Compound; Space group; Case; Functional; Remark; Result
TiWMn4; F-43m; -; DFT (r2SCAN); -; average DOS within approximately ±0.2 eV of the Fermi level 1.419 states/eV per atom
Hf2S; P63/mmc; -; DFT (PBEsol); doubtful; average DOS within approximately ±0.2 eV of the Fermi level 0.456 states/eV per atom
tetragonal Hf2Mn; I4/mmm; -; AM05; -; "average DOS within approximately ±0.2 eV of the Fermi level 1.454 states/eV per atom; mean magnitude of the group velocity on the Fermi surface 2.484 10⁵ m/s"
cubic Fe4PtPd; F-43m; -; BEEF-vdW; -; "average DOS within approximately ±0.2 eV of the Fermi level 0.698 states/eV per atom; spin polarization P close to the Fermi level -4.43 %; highest spin moment of any atom 2.352 Bohr magnetons"
monoclinic Hf3Ta2Co2; C2/m; -; SOGGA11; -; average DOS within approximately ±0.2 eV of the Fermi level 0.811 states/eV per atom
monoclinic W3Mo2Ru3; Pm; at 5 GPa; DFT (r2SCAN); -; average DOS within approximately ±0.2 eV of the Fermi level 0.931 states/eV per atom
rhombohedral Pt3Cu4; R3m; -; DFT (r2SCAN); -; average DOS within approximately ±0.2 eV of the Fermi level 0.451 states/eV per atom
monoclinic ordered Nb0.5Ta0.5SSe; C2/m; -; TM; -; average DOS within approximately ±0.2 eV of the Fermi level 0.548 states/eV per atom
tetragonal YbNi2Ge2; I4/mmm; -1.5% uniaxial strain along [001]; DFT (r2SCAN); -; "average DOS within approximately ±0.2 eV of the Fermi level 0.584 states/eV per atom; strain-induced change in total energy 1.319 meV per atom; applied uniaxial stress (σ > 0 for tension) -1.680 GPa"
cubic K2CoF6; Fm-3m; -; DFT (PBEsol); -; "average DOS within approximately ±0.2 eV of the Fermi level 0.869 states/eV per atom; spin polarization P close to the Fermi level -100 %; highest spin moment of any atom 0.802 Bohr magnetons"
rhombohedral NbNi4; R-3m; -; hybrid DFT (HSE06); doubtful: the cell isn't fully relaxed; "average DOS within approximately ±0.2 eV of the Fermi level 0.462 states/eV per atom; spin polarization P close to the Fermi level -26.49 %; highest spin moment of any atom 0.938 Bohr magnetons"
Mn2FePd6; Fmmm; +4.5% shear strain between [100] and [010]; EV93; not the ground state; "average DOS within approximately ±0.2 eV of the Fermi level 0.681 states/eV per atom; spin polarization P close to the Fermi level -45.16 %; highest spin moment of any atom 3.800 Bohr magnetons"
rhombohedral V3Cr3Ge2; R32; -; DFT (PBEsol); -; average DOS within approximately ±0.2 eV of the Fermi level 0.490 states/eV per atom
tetragonal Sr2Pd3ZnGe4; P-4m2; -0.5% uniaxial strain along [001]; DFT (PBEsol); -; "average DOS within approximately ±0.2 eV of the Fermi level 0.441 states/eV per atom; strain-induced change in total energy 0.038 meV per atom; applied uniaxial stress (σ > 0 for tension) -0.340 GPa"
orthorhombic Ti2NbHfSi4; Pmmm; -; WC; -; average DOS within approximately ±0.2 eV of the Fermi level 0.579 states/eV per atom
NiCuAg; Imma; at 4.5 GPa; optB88-vdW; -; average DOS within approximately ±0.2 eV of the Fermi level 0.688 states/eV per atom